DFT results

Compound & Space group & Functional & Remark & Net moment [μB/atom] & experimental value \\
\hline
MgFeTi4O10 & Amm2 & r²SCAN+U & - & 0.00 & - \\
orthorhombic ordered Cs$_{0.5}$Rb$_{0.5}$KPdP$_2$ & Amm2, orthorhombic & r²SCAN+rVV10 & - & 0.00 & - \\
hexagonal ZnMnMo$_3$O$_8$ & P6$_3$mc, hexagonal & r²SCAN+U & - & 0.00 & - \\
hexagonal Co$_3$Sn$_2$Ge & P6/mmm, hexagonal & r2SCAN & - & 0.00 & - \\
LiCa3Y4Ir16 & P-43m & r2SCAN & - & 0.00 & - \\
monoclinic HgSn$_2$Se$_3$ & C2/m, monoclinic & r²SCAN+rVV10 & - & 0.00 & - \\
orthorhombic Ta$_2$Mo$_4$C$_3$N$_3$ & Amm2, orthorhombic & r2SCAN & - & 0.00 & - \\
hexagonal Ni$_3$GaTe$_2$ & P6$_3$/mmc, hexagonal & r2SCAN & - & 0.00 & - \\
trigonal TiRe$_2$O$_6$ & P$\bar{3}$1m, trigonal & r2SCAN & - & 0.00 & - \\
NiAs-type CrTe & P6$_3$/mmc, hexagonal & r2SCAN & - & 2.00 & saturation moment per atom 1.25 μB \\
cubic Ta$_6$InSb & Pm$\bar{3}$, cubic & PBEsol & - & 0.00 & - \\
rhombohedral Fe$_3$Co$_4$ & R$\bar{3}$, rhombohedral & r2SCAN & - & 2.33 & - \\
La4Rh3 & I-43d & r2SCAN & - & 0.00 & - \\
rhombohedral Ca$_6$N$_2$Te$_3$ & R$\bar{3}$c, rhombohedral & r²SCAN+rVV10 & - & 0.00 & - \\
orthorhombic LiNbN$_2$ & Pnma, orthorhombic & r2SCAN & - & 0.00 & - \\
WOF4 & I4/m & r²SCAN+U+rVV10 & - & 0.00 & - \\
tetragonal RbBaSr$_3$MgSbTe$_4$ & P4/nmm, tetragonal & r2SCAN & - & 0.00 & - \\
rhombohedral TiTa$_3$Te$_3$I$_5$ & R3m, rhombohedral & r²SCAN+rVV10 & - & 0.00 & - \\
tetragonal FeCoBe$_2$ & I4/mmm, tetragonal & r2SCAN & - & 0.00 & - \\
Hf2IrPtSnBi & Pmm2 & r2SCAN & - & 0.00 & - \\
trigonal Cu$_2$SiC$_2$O$_2$F$_6$ & P$\bar{3}$, trigonal & r²SCAN+U+rVV10 & - & 0.00 & - \\
orthorhombic OF$_2$ & Aea2, orthorhombic & r²SCANh & - & 0.00 & - \\
tetragonal TlBa$_8$InSb$_6$O$_{24}$ & I$\bar{4}$m2, tetragonal & r²SCAN+rVV10 & - & 0.00 & - \\
Cu3Ti2Ta2O12 & Pn-3 & r²SCAN+U & - & 0.00 & - \\
Sr3UO6 & P21/c & r2SCAN & - & 0.00 & - \\
Ba3Al2ThO8 & Pc & r2SCAN & - & 0.00 & - \\
Hg2Ni3TeO8 & P2/c & r²SCAN+U & - & 0.00 & - \\
monoclinic CaCo$_2$SiO$_6$ & C2/m, monoclinic & r²SCAN+rVV10 & - & 0.00 & - \\
hexagonal CaMgSn$_3$O$_8$ & P6$_3$mc, hexagonal & r2SCAN & - & 0.00 & - \\
monoclinic Sc$_4$Hf$_2$Si$_6$O$_{19}$N$_2$ & C2/m, monoclinic & r2SCAN & - & 0.00 & - \\
tetragonal Nb$_3$Re$_4$Al$_2$ & I4/mmm, tetragonal & r2SCAN & - & 0.00 & - \\
tetragonal NdTeCl & P4/nmm, tetragonal & HSE06 & 4f moments left out & 0.00 & - \\